Compound, Case, Method, Remark, Result
"Br atom transfer from adsorbed SiBr2 to the Si-terminated (112) surface of tetragonal WSi2, leaving SiBr*", -, r²SCAN+rVV10//rev-vdW-DF2, the same calculation in rev-vdW-DF2 missed its lab check, activation energy from the adsorbed reactant 0.22 eV; apparent activation energy relative to the gas-phase reactant -2.46 eV
OH-terminated amorphous HfO2 (6.7 OH nm⁻²), "reaction O-H* + HfCp(NMe2)3 → O-Hf(C5H5)(NMe2)2* + HNMe2 (HfCp(NMe2)3 = (cyclopentadienyl)tris(dimethylamido)hafnium) at a full inhibitor layer of trichloro(propyl)silane (bound by Si(nPr)Cl3 + H* → SiC3H7Cl2* + HCl; 2.5 per nm²), less one molecule per cell,, 1.19 nm² cell", optB88-vdW//r²SCAN+rVV10, "not checked against measurements; a surface atom is drawn up, over an unknown barrier; from a constrained structure, not a true saddle; one patch of a glass that a learned potential made; the top may be a constrained point on the way into the layer", "ETS − E(separated reactants) 0.00 eV; shift of the transition-state energy by the inhibitor, inhibited less uninhibited surface, each at its best site 1.74 eV"
the gas-phase reaction Si(OMe)3(OtBu) → Si(OMe)2(OtBu) + OMe, -, ωB97M(2)//PBE0-D3(BJ), not checked against measurements, "bond dissociation enthalpy, ΔH_298 521.0 kJ mol⁻¹"
dissociative electron attachment to gas-phase SbOCl yielding O⁻ and SbCl, -, CCSD(T)//ωB97X-D3(BJ), not checked against measurements, reaction threshold energy from thermochemistry at 0 K 3.15 eV
"HCl-treated ZnO(10-10) (wurtzite, bare before treatment, 3.0 molecules adsorbed per nm²)", "removal of one surface atom as ZnCl2(g), 1.34 nm² cell", RPBE//r²SCAN+rVV10, not checked against measurements; an upper bound, "removal energy at the easiest site found, with any ligands taken from the surface 1.99 eV"
bare Ru(0001), "C atom (bonded to 3 H and C) of intact adsorbed butanal, coverage 0.99 per nm²", PBEsol ΔSCF on r²SCAN+rVV10 geometries, "its lab check passed, but had no case like this; the hole is probably overscreened in this small cell; a charge-transfer final state, so the main line may lie higher", BE(C 1s) relative to the Fermi edge with single-line experimental calibration 284.82 eV
clean TiN(100) surface, "reaction ZnEt2 → C4H9Zn* + H* (by C-H scission, with the H going to the surface's N; ZnEt2 = diethylzinc), 1.16 nm² cell, gas at 10 Pa", transition-state theory on r²SCAN+rVV10, this method missed its lab check on sticking probabilities; with estimated vibrations, "log10 of the frequency factor for reaction of the adsorbed molecule in s⁻¹ at 250 °C 13.6; log k (base 10, k in s⁻¹) for the surface reaction from the adsorbed state at 250 °C 0.1"
polar dissociation of an isolated GeF3Cl molecule to GeF3⁺ and Cl⁻ by electron impact, -, PBE0-D3(BJ)//ωB97X-D3(BJ), not checked against measurements, reaction threshold energy from thermochemistry at 0 K 10.56 eV